{"formula": "4H-SiC", "case": "Cl_C–Al_Si complex, 4H polytype, charge -1, spin 1/2, on the hexagonal site of C and the quasi-cubic site of Si, about C1 symmetry, nucleus: Cl with 2 Si at 2.17 to 2.47 Å and 1 Al at 2.25 Å, part of the defect, 2.47 Å from the atom with the most spin", "xc": "HSE06 hybrid DFT", "remark": "the isotropic part lacks core polarization; in a test radical the isotropic part was over 25% off the all-electron value", "Fermi contact term for ³⁵Cl [MHz]": 40.6, "axial part b of the chlorine-35 hyperfine interaction (where A∥ = a + 2b) [MHz]": 2.29}
{"formula": "beta-Ga2O3", "sg": "C2/m", "case": "Ca on Ga's site next to Cl on O's site, charge +2, spin 1, on the Ga site with 4 O at a mean 1.84 Å and the O site with 3 Ga at a mean 1.91 Å, about C1 symmetry, nucleus: Cl with 2 Ga at 2.36 Å and 1 Ca at 2.60 Å, part of the defect, 3.13 Å from the atom with the most spin", "xc": "r2SCAN on HSE06 geometries", "remark": "the isotropic part lacks core polarization; in a test radical the isotropic part was over 25% off the all-electron value", "Fermi contact term for ³⁵Cl [MHz]": 0.09, "axial part b of the chlorine-35 hyperfine interaction (where A∥ = a + 2b) [MHz]": 0.75}